Within PBEsol ΔSCF on HSE06 geometries, an Al atom (bonded to 4 O at 1.79 to 1.94 Å and 1 Al at 2.46 Å; 1.5 Å from the defect's centre; 2.4 Å into the amorphous Al2O3 from the interface at the Ga face (0001) of Al0.25Ga0.75N) at an O vacancy (charge 0; 2.7 Å into the amorphous Al2O3 from the interface at the Ga face (0001) of Al0.25Ga0.75N) in a stack of Al2O3-covered Al0.25Ga0.75N(0001) (remark: atoms' shifts narrowly missed their lab check; one small model of the interface; the glass has partly ordered; atoms move off their sites; the frozen core made Al's shifts 12% off in test molecules) is found to have an Al 2p core-level shift relative to the same atom in the defect-free structure of -0.64 eV, a ΔE_B^initial(Al 2p) vs. the same atom without the defect of -0.13 eV and a core-hole screening contribution to the Al 2p shift with respect to the same atom in the absence of the defect of -0.51 eV.
An Al atom (bonded to 4 O at 1.68 to 1.77 Å; 3.4 Å from the defect's centre; 1.5 Å into the amorphous Al2O3 from the interface) at In on Al's site (charge 0; 0.9 Å into the amorphous Al2O3 from the interface) in a stack of amorphous Al2O3 on an amorphous InGaZn4O7 substrate was studied in r2SCAN ΔSCF on HSE06 geometries (remark: atoms' shifts narrowly missed their lab check; one small model of the interface; the frozen core made Al's shifts 12% off in test molecules), where its Al 2p BE shift (reference: mean peak position inside the amorphous Al2O3, defect absent) equals -1.33 eV.